Calculated properties

Within GGA-PBEsol, the (0001) hexagonal cerous oxide surface (17.8 Å thin film) is found to have an E_vac − E_F of 2.6 eV. As measured, Ce2O3 (phase not stated) has a work function of 3.21 eV (1700 K, effective work function, thermionic emission). Within GGA-PBEsol, Pt substituting for Ir (Pt_Ir) (site 1 of 5) in trigonal Ru2Ir5Co5 in No. 156 (Pt doping level: 20%) is found to have a maximum atom-resolved spin moment of 1.825 μB. Within GGA-PBEsol, the (11-20) surface of K4ZnP2 in R-3m (8.4 Å film) is found to have an E_vac − E_CBM of 2.5 eV. the (10-10) hexagonal manganese bismuth surface in No. 194 (7.5 Å thin film) was studied in GGA-PBEsol, where its N(E) within ~0.2 eV of E_F equals 0.498 states/eV per atom, its near-E_F spin polarization equals -20.61 % and its maximum atom-resolved spin moment equals 3.584 μB. Ti substituting for Mn (Ti_Mn) in monoclinic manganese phosphorus trisulfide in No. 12 (sublattice concentration 1/6) was studied in rev-vdW-DF2, where its unit cell dimension a equals 5.980 Å, its b lattice parameter equals 10.37 Å, its c-axis length equals 6.674 Å, its mean distance between the dopant and its 6 nearest neighbours equals 2.524 Å and its volume change per atom equals -0.796 %. Within GGA-PBE, the (001) scheelite-type silver perrhenate surface (11.6 Å thin film) is found to have a surface energy of 0.2 J m⁻². A (001) slab of stannic oxide (~8 Å thick, outermost Sn replaced by V) was studied in HSE06, where its maximum atom-resolved spin moment equals 1.033 μB. Within TPSS, a neutral Te vacancy (site 1 of 2) in Mo4S3Se3Te2 in Pm (24-atom cell, from the pure elements) (remark: doubtful: it includes the strain energy of another functional's geometry) is found to have a defect formation enthalpy ΔH_f of 1.9 eV. Within GGA-PBEsol, the (001) tetragonal Li4PH surface in No. 88 (9.0 Å thin film) is found to have a computed band gap of 1.4 eV. B4N2AsP in P1 was studied in GFN1-xTB (tight binding), where its volume per atom equals 10 Å3/atom. orthorhombic Ru2PAs in No. 26 was studied in GGA-PBEsol, where its N(E) within ~0.2 eV of E_F equals 0.541 states/eV per atom. monoclinic MgNiCr2O8 in No. 12 was studied in MACE-MPA-0 (machine-learned potential), where its shear sound speed (polycrystalline) equals 3.347 km/s and its θ_D from elastic constants equals 475.9 K. the (0001) corundum vanadium trioxide surface (4.7 Å thin film) was studied in HSE06, where its maximum atom-resolved spin moment equals 1.479 μB. Bi substituting for Te (Bi_Te) in trigonal NbReS3Te in No. 156 (sublattice concentration 1/4) was studied in PBE+D3(BJ), where its energy of substitution equals -0.1 eV. Within optB88-vdW, the (11-20) trigonal SrAlGeH surface in No. 156 (8.5 Å thin film) is found to have an IP of 4.1 eV. Within MACE-MPA-0 (machine-learned potential), Cu substituting for Mn (Cu_Mn) (8-fold site) in tetragonal Fe2CoMn2 in No. 107 (sublattice concentration 1/10) is found to have an energy of substitution of 0.6 eV. orthorhombic ZrPtGe2 in No. 31 was studied in GGA-PBE, where its N(E) within ~0.2 eV of E_F equals 0.379 states/eV per atom. bct tin in No. 139 was studied in GGA-PBE, where its N(E) within ~0.2 eV of E_F equals 0.539 states/eV per atom and its ⟨v_F⟩ equals 14.89 10⁵ m/s. Within r²SCAN, an atomically thin sheet of monoclinic BiVP2Br2 in No. 6 (1L) (remark: doubtful: it includes the strain energy of another functional's geometry) is found to have a formation enthalpy of -0.3 eV atom⁻¹. Within GGA-PBEsol, the (110) tetragonal HfTiNbN3 surface in No. 107 (4.4 Å thin film) is found to have a N(E) within ~0.2 eV of E_F of 0.501 states/eV per atom. monoclinic VNbO5 in No. 10 was studied in GGA-PBEsol (remark: doubtful), where its unit cell dimension a equals 5.381 Å and its c-axis length equals 11.90 Å. Within HSE06, the (11-20) monoclinic SnGeTe2 surface in No. 12 (8.6 Å thin film) is found to have a computed lowest direct bandgap of 0.801 eV. Within MACE-MPA-0+D3(BJ) (machine-learned potential), ScCu2InO4 in C2/m is found to have a wavenumber of the lowest-lying optical phonon at the Brillouin zone centre (negative if imaginary) of 79.70 cm^-1. Within GGA-PBE, A15 Mo3Ge in No. 223 is found to have a N(E) within ~0.4 eV of E_F of 0.525 states/eV per atom. Within r²SCAN, orthorhombic HfZr5Au2Ag in No. 42 is found to have a unit cell dimension a of 4.630 Å, a b lattice parameter of 13.86 Å, a c-axis length of 11.79 Å, a density of 9.975 g/cm^3, a mean distance to the closest neighbouring atom of 2.960 Å and a minimum distance between any two atoms of 2.923 Å. cubic In3GaP4 in No. 215 was studied in GGA-PBEsol, where its harmonic mean of the directional hole effective masses equals 0.146 m_0. the (110) B2 GaCo surface (16.3 Å thin film) was studied in PET-OMat-S (machine-learned potential), where its surface energy equals 1.3 J m⁻². Within WC, the (110) surface of zinc-blende BP in F-43m (11.2 Å film) (remark: doubtful: it includes the strain energy of another functional's geometry) is found to have a surface energy of 2.2 J m⁻². Within GGA-PBE, the neutral Li interstitial (Li_i) in tetragonal HfNbO4 in No. 115 (simulation box of 24 atoms) is found to have a maximum host-atom displacement Δr_max of 0.240 Å. Neutral antisite S on the Pt sublattice (S_Pt) (next to 3 S, 1 Se and 2 Te) in monoclinic Pt3TeS3Se2 in No. 8 (simulation box of 27 atoms) was studied in PBE+D3(BJ), where its mean outward relaxation of the nearest neighbours around the defect equals 0.081 Å and its maximum host-atom displacement Δr_max equals 0.160 Å. Within PET-OMat-S (machine-learned potential), monoclinic NaLi3Ge8N12 in No. 8 is found to have a formation enthalpy of -0.3 eV atom⁻¹. trigonal CdZnTe2 in No. 156 ((0001) biaxial strain, ε_∥ = +2%) was studied in GGA-PBE, where its unit cell dimension a equals 4.601 Å and its c-axis length equals 7.333 Å.